Q: What does transition-state theory on optB88-vdW//r2SCAN+rVV10 (no better than guessing on published processes) give for the initial uptake of bis(ethylcyclopentadienyl)ruthenium after the inhibitor CF3COOH (100 Pa; a layer with a one-molecule gap in each cell wherever it stays) on clean Ru(0001) vs. a-Si3N4 bearing 4.3 NH2/nm² and 4.3 NH/nm² (precursor at 10 Pa) (remark: r2SCAN+rVV10 missed its lab check on sticking probabilities; first steps on ideal surfaces, not a film's selectivity; one patch of a glass that a learned potential made; the slab has a lower form; this approach missed its lab check on selectivity; uptake on Si3N4 may be too high)?
A: The log10 of the Ru(0001)/Si3N4 uptake rate ratio at 150 °C is 11.0.